Simulation summary

## Mo1 Te8 Ti1 W2 (#156)
DFT (LDA) results
density of electronic states g(E) within roughly 0.4 eV on either side of the Fermi level: 0.293 states/eV per atom

## In2Al4N5Sb (P3m1)
WC results
remark: doubtful: it includes the strain energy of another functional's geometry
E_f: -0.63 eV atom⁻¹

## Co3 Mo1 Ni2 Pt2 (#115), pressure: 4 GPa
DFT-HSE06 results
calculated E_gap: 0.00 eV

## Au1 Cs3 K2 Sb2 (#166)
PET-OMat-S (machine-learned potential) results
bulk elastic modulus: 14 GPa

## Co2 Mn1 Ni9 (#123)
DFT-PBEsol results
unit-cell edge length a: 3.475 Å
length of lattice vector c: 10.50 Å
crystal density: 9.184 g/cm^3
mean nearest-neighbour distance: 2.448 Å

## CoPdSi2 (P4mm)
DFT-PBEsol results
bulk elastic modulus: 192 GPa

## Ge1 Li8 O8 Sn1 (#38)
DFT-HSE06 results
effective mass of electrons: 0.59 m0

## Co1 Cu3 Sc4 (#25)
DFT-PBEsol results
density of electronic states g(E) within roughly 0.2 eV on either side of the Fermi level: 0.738 states/eV per atom

## Co2B (I4/mcm), no spin
DFT-PBEsol results
density of electronic states g(E) within roughly 0.4 eV on either side of the Fermi level: 1.587 states/eV per atom
energy difference ΔE relative to the calculation started from ferromagnetic (FM) order: 56.42 meV per Co atom

## Ca1 F6 Ni1 (#148), (11-20) in-plane biaxial strain of +2.4%
DFT-HSE06 results
average volume per atom: 14.2 A^3/atom

## Al1 Ga1 La2 O6 (#148)
DFT-PBEsol results
E_f: -3.13 eV atom⁻¹

## PdGeSi (P4/nmm)
MACE-MPA-0 (machine-learned potential) results
bulk elastic modulus: 83 GPa

## La1 Lu1 Si2 (#38)
PET-OMat-S (machine-learned potential) results
VRH shear modulus G: 44.65 GPa
VRH Young's modulus: 112.7 GPa
polycrystalline Poisson's ratio ν (Hill average): 0.262
longitudinal acoustic velocity (polycrystalline average): 4.567 km s⁻¹
polycrystalline shear wave velocity: 2.595 km s⁻¹
Debye temperature (elastic): 301.3 K

## Rh3 W1 (#194)
DFT-HSE06 results
density of electronic states g(E) within roughly 0.2 eV on either side of the Fermi level: 0.474 states/eV per atom

## CuZnO2 (I41/amd)
SevenNet-l3i5 (machine-learned potential) results
single-crystal elastic constant C44: 65.61 GPa
polycrystalline Poisson's ratio ν (Hill average): 0.393
longitudinal acoustic velocity (polycrystalline average): 5.747 km s⁻¹
polycrystalline shear wave velocity: 2.412 km s⁻¹
Debye temperature (elastic): 379.1 K

## K2CaTa2O7 (I4/mmm)
DFT-HSE06 results
crystal density: 5.776 g/cm^3
mean nearest-neighbour distance: 2.137 Å
unit-cell edge length a: 3.956 Å
length of lattice vector c: 21.75 Å
mean Ca-site bond distance (CN = 12): 2.734 Å

## CoPtNiGa (P4/nmm)
MACE-MPA-0 (machine-learned potential) results
minimum optical phonon frequency ω_min at the Γ point (imaginary modes negative): 69.41 cm^-1

## Ir3 Pd5 (#123)
r2SCAN+rVV10 results
density of electronic states g(E) within roughly 0.2 eV on either side of the Fermi level: 1.531 states/eV per atom

## Se2 V1 (#186)
rev-vdW-DF2+SOC results
density of electronic states g(E) within roughly 0.4 eV on either side of the Fermi level: 0.531 states/eV per atom
largest single-site spin moment (m_max): 0.813 μB
max. abs. orbital moment on a single atom: 0.003 μB

## O6 Pb2 Sb1 Y1 (#225)
BLYP results
remark: doubtful: it includes the strain energy of another functional's geometry
E_f: -1.80 eV atom⁻¹

## Cr2 In1 Lu1 O8 (#164)
DFT-PBEsol results
remark: doubtful: the pseudopotential, basis or grid may have caused an error
VRH Young's modulus: 41.06 GPa
single-crystal elastic constant C13: 21.97 GPa
single-crystal elastic constant C33: 43.61 GPa

## Zn4ScAlO7 (P63/mmc)
MACE-MPA-0 (machine-learned potential) results
single-crystal elastic constant C44: 45.03 GPa
polycrystalline Poisson's ratio ν (Hill average): 0.340
longitudinal acoustic velocity (polycrystalline average): 6.871 km s⁻¹
polycrystalline shear wave velocity: 3.387 km s⁻¹
Debye temperature (elastic): 498.0 K

## C8H6BrN3O2 (#2), (001) in-plane biaxial strain of +1.2%
r2SCAN+D3(BJ) results
remark: doubtful
effective mass of electrons: 4.98 m0

## ordered Al0.5Ga0.5N (#156), ε_[0001] = +2.4%, uniaxial
GW (G0W0@PBE) results
calculated minimum direct band gap: 4.035 eV

## Ag2 O4 Sc1 (#88), ε_[001] = -0.75%, uniaxial
DFT (LDA) results
calculated E_gap: 0.00 eV

## Ag1 B1 Ge1 S4 (#82)
DFT-PBEsol results
average volume per atom: 19.4 A^3/atom

## Ag1 Cu6 Ni1 (#10)
DFT-PBEsol results
remark: without LO-TO splitting
highest optical phonon frequency at Γ: 278 cm^-1

## Cu2ZnGeSTe3 (Cm), +1.2% biaxial strain in the (001) plane
DFT-HSE06 results
remark: doubtful
calculated minimum direct band gap: 0.645 eV

## N5 O2 Ta2 Y3 (#139), pressure: 10 GPa
DFT-PBEsol results
remark: doubtful: the gap is so narrow that the bands may be inverted
effective mass of electrons: 0.09 m0

## CH6BF4N3 (#160), pressure: 1 GPa
rVV10 results
orientationally averaged effective hole mass (harmonic average): 3.253 m0

## I3 In1 Zn1 (#12)
DFT-HSE06 results
calculated E_gap: 3.36 eV

## Al2 Cu4 Ir1 (#166)
HSEsol results
density of electronic states g(E) within roughly 0.2 eV on either side of the Fermi level: 0.268 states/eV per atom